Simulation summary

HSE06 ΔSCF on r2SCAN+rVV10 geometries predicts that a C atom (bonded to 3 H and Si; one of 3 alike) of intact adsorbed SiMe3(OMe) on OH-terminated amorphous Al2O3 (7.2 OH nm⁻²) (coverage = 0.90/nm2) (remark: its lab check passed, but had no case like this; one small patch, and a learned potential made the glass; the surface is metastable, as it has a lower form) has a core-level C 1s binding energy (from the vacuum level of the adsorbate-free surface, calibrated to one measured line) of 289.91 eV. RPBE ΔSCF on r2SCAN+rVV10 geometries gives a C atom (bonded to 3 H and C; C-C 1.52 Å; 2.9 Å above the adsorbate-free surface's top heavy atom) of intact adsorbed AlEt3 on bare Ir(111) (coverage 0.98 per nm²) (remark: its lab check passed, but had no case like this; partly dissociated, with a bond stretched by over 18%) a core-level C 1s binding energy (from the Fermi level, calibrated to one measured line) of 284.07 eV. PBEsol ΔSCF on r2SCAN+rVV10 geometries predicts that a C atom (bonded to 2 H and C, and to O of the surface) of intact adsorbed C2H4 on bare, unpassivated amorphous InGaZnO4 (coverage = 0.86/nm2) (remark: its lab check passed, but had no case like this; one small patch, and a learned potential made the glass; a bond of the surface opens) has a core-level C 1s binding energy (from the vacuum level of the adsorbate-free surface, calibrated to one measured line) of 291.57 eV. RPBE ΔSCF on r2SCAN+rVV10 geometries gives a C atom (bonded to 2 H, C and Al, and to Ru of the surface; C-C 1.53 Å, C-Al 2.20 Å, C-surface Ru 2.32 Å) of intact adsorbed AlEt3 on clean RuAl(110) slab (coverage = 1.00/nm2) (remark: its lab check passed, but had no case like this) a core-level C 1s binding energy (from the Fermi level, calibrated to one measured line) of 284.11 eV.